{"compound": "La2ZnGa3Al4", "space_group": "P-4m2", "system": "Sn substituting for Ga (5-fold site), 1 in 12", "method": "HISS", "density of states N(E) averaged over approximately E_F ± 0.4 eV [states/eV per atom]": 0.326}
{"compound": "orthorhombic TiGeTe4", "space_group": "Cmc2_1", "system": "2D slab, 2 layers", "method": "BEEF-vdW", "electron affinity (EA) [eV]": 4.4}
{"compound": "tetragonal YSc4Pd5", "space_group": "P4/mmm", "system": "Au(Pd) (site 2 of 3), 1 in 20", "method": "DFT (PBEsol)", "ΔE_sub [eV]": 0.1}
{"compound": "hexagonal Sr7Ag3", "space_group": "P6_3mc", "system": "Li(Ag), 16.7% Li", "method": "r2SCAN meta-GGA", "density of states N(E) averaged over approximately E_F ± 0.4 eV [states/eV per atom]": 0.896}
{"compound": "monoclinic RbPO3 (rubidium polyphosphate)", "space_group": "P2_1/c", "system": "(1 0 0) surface plane, 11.9 Å film", "method": "r2SCAN+D3(BJ)-ATM", "surface energy per unit area [J m-2]": 0.4}
{"compound": "(10-10)-oriented trigonal ZrNi3Zn2 surface", "space_group": "P-3m1", "system": "10.8 Å film", "method": "AM05", "density of states N(E) averaged over approximately E_F ± 0.2 eV [states/eV per atom]": 0.659}
{"compound": "(11-20)-oriented rhombohedral MgCd2Zn2Se5 surface", "space_group": "R3m", "system": "4.1 Å film", "method": "HSE03", "calculated min. direct gap [eV]": 2.988}
{"compound": "MgNi2Cu3", "space_group": "P6/mmm", "system": "Li substituting for Mg, 1 in 6", "method": "r2SCAN meta-GGA", "density of states N(E) averaged over approximately E_F ± 0.4 eV [states/eV per atom]": 0.736}